Computed values

## H6K2Ni (space group Fm-3m)
r2SCAN+rVV10 results
mean atomic volume: 13 Å³/atom

## Cl4O3Ta2 (space group C2/m)
HSE06 hybrid DFT results
calculated minimum direct energy gap: 4.15 eV

## MgNa2P (space group P4/nmm)
DFT (PBEsol) results
minimum eigenvalue of the electron-phonon resistivity tensor ρ_e-ph at 300 K: 10.60 μΩ-cm
ratio of the largest to the smallest principal resistivity: 20.27
electron-phonon resistivity at 77 K in the Ziman approximation: 2.82 μΩ-cm
phonon-limited temperature coefficient of resistivity α (300 K): 0.353 % per K
Drude relaxation time at 300 K: 43.9 fs
Drude plasma frequency ω_p from PBEsol: 2.68 eV

## NiAs-type manganese(II) selenide
r2SCAN+rVV10 results
conduction-band density of states effective mass: 2.61 m0
minimum directional electron effective mass: 0.62 m0
electron effective mass in the heaviest direction: 3.26 m0
vertical energy gap from the conduction band edge to the next band up: 1.42 eV
density of states effective mass of holes m_dh: 0.75 m0
m_h* along the lightest direction: 0.31 m0